- V_O with added N near the a-HfO₂/a-Al₂O₃ interface, 0.1 Å into the amorphous Al2O3 from interface 1: DFT-HSE06 (remark: one site in one model; the defect moves or rebonds away from this site; a lower structure may be missing; a nearby site is lower; a lower state of another sort isn't counted; includes a wider rearrangement of the stack; an unsure charge correction; its depth differs with its charge; not checked against measurements) binding energy (positive if bound) relative to a free N atom (Fermi level at the VBM of amorphous HfO2) 5.13 eV
- V_O with added N near the a-HfO₂/a-SiO₂ interface, 2.7 Å into the amorphous HfO2 from interface 1: HISS (remark: one site in one model; includes a wider rearrangement of the stack; a lower structure may be missing; the defect moves or rebonds away from this site; not checked against measurements) binding energy (positive if bound) relative to a free N atom (charge +2 before and after) 1.16 eV
- an O vacancy with added N near the interface of amorphous SiO2 on amorphous InGaZnO4, 2.2 Å into the amorphous InGaZnO4 from interface 2: DFT-r2SCAN (remark: one site in one model; the defect moves or rebonds away from this site; an unsure charge correction; a lower structure may be missing; the passivant doesn't stay bonded at the defect; includes a wider rearrangement of the stack; not checked against measurements) binding energy (positive if bound) relative to a free N atom (Fermi level at the VBM of amorphous InGaZnO4) 5.50 eV, binding energy (positive if bound) relative to a free N atom (Fermi level at mid-gap of amorphous InGaZnO4) 3.36 eV
- V_O–N complex near the a-Al₂O₃/β-Ga₂O₃(2̄01) interface, 1.1 Å into the amorphous Al2O3 from interface 1: DFT-r2SCAN (remark: one site in one model; a lower structure may be missing; a lower electronic state wasn't relaxed; not checked against measurements) binding energy (positive if bound) relative to a free N atom (Fermi level at the VBM of β-Ga2O3) 3.29 eV
- sulfur vacancy with an added nitrogen atom near the interface of amorphous SiO₂ deposited on monolayer MoS₂, 1.5 Å into the monolayer MoS2 from interface 1: HISS (remark: one site in one model; a nearby site is lower; a lower state of another sort isn't counted; includes a wider rearrangement of the stack; not checked against measurements) binding energy (positive if bound) relative to a free N atom (Fermi level at the CBM of monolayer MoS2) 5.73 eV
- As vacancy with extra N near the As-terminated In₀.₅Ga₀.₅As(001)/Al₂O₃ interface, 1.1 Å into the In0.5Ga0.5As from interface 1, the upper As-terminated (001) face of In0.5Ga0.5As against Al2O3: DFT-r2SCAN (remark: one site in one model; not checked against measurements) binding energy (positive if bound) relative to a free N atom (charge 0 before and after) 5.82 eV, binding energy (positive if bound) relative to a free N atom (Fermi level at the VBM of In0.5Ga0.5As) 5.16 eV, binding energy (positive if bound) relative to a free N atom (Fermi level at mid-gap of In0.5Ga0.5As) 5.26 eV, binding energy (positive if bound) relative to a free N atom (Fermi level at the CBM of In0.5Ga0.5As) 5.35 eV
- O vacancy plus N close to the interface between Al₂O₃ and the (0001) face of GaN, 1.1 Å into the amorphous Al2O3 from interface 2, the N face, (000-1), of GaN against Al2O3: DFT-HSE06 (remark: one site in one model; the defect moves or rebonds away from this site; not checked against measurements) binding energy (positive if bound) relative to a free N atom (charge 0 before and after) 5.96 eV, binding energy (positive if bound) relative to a free N atom (charge -1 before and after) 7.82 eV, binding energy (positive if bound) relative to a free N atom (Fermi level at mid-gap of GaN) 5.96 eV, binding energy (positive if bound) relative to a free N atom (Fermi level at the CBM of GaN) 7.25 eV
- an O vacancy with added N near the interface of amorphous La2O3 on amorphous HfO2, 0.5 Å into the amorphous HfO2 from interface 1: DFT-r2SCAN (remark: one site in one model; includes a wider rearrangement of the stack; not checked against measurements) binding energy (positive if bound) relative to a free N atom (charge +1 before and after) 4.43 eV